Sc6Sb2PS3 (C2/m) (on the lattice of Sc6As2PS3) was studied in OFR2, where its density of states within about 0.4 eV of the Fermi level equals 0.387 states/eV per atom.
Si3Ge2Sn (#119) (-2.4% axial strain in the [001] direction) was studied in DFT-r2SCAN, where its volume equals 22.8 Å³ per atom.
Within HISS, the Ta-Pd compound TaPd (#129) (+0.8% axial strain in the [100] direction) is found to have a lowest optical phonon at the zone centre (negative if imaginary) of 142.5 cm⁻¹.
Within DFT-HSE06, the Mn-Fe-Al compound MnFeAl (#129) is found to have a calculated band gap of 0.00 eV.
Within DFT-r2SCAN, Ga4AlPAs4 (R3m) (remark: without LO-TO splitting) is found to have a top optical phonon of 437 cm⁻¹.
Within DFT-HSE06, the Zr-Ag-Ga compound ZrAgGa2 (#123) (remark: doubtful: it includes the strain energy of another functional's geometry) is found to have an energy of formation of -0.43 eV per atom.
Within rVV10, Zr3Se4Te2 (#164) is found to have an energy of formation of -1.15 eV per atom.
Within DFT-r2SCAN, AlBN2 (#156) (-0.5% (0001) biaxial strain) is found to have a volume of 8.1 Å³ per atom.
Hf3C2F (#164) was studied in DFT-HSE06, where its calculated band gap equals 0.00 eV.
Within TASK, the Ti-Ir-Cd-Al compound TiIrCdAl (#216) is found to have a mean electron mass of 1.35 electron masses.
NbMoN (niobium molybdenum nitride) (#129) was studied in MACE-MPA-0 (machine-learned potential), where its bulk modulus equals 276 GPa.
Mg3InN (Pm-3m) was studied in PET-OMAD-S (machine-learned potential), where its bulk modulus equals 68 GPa.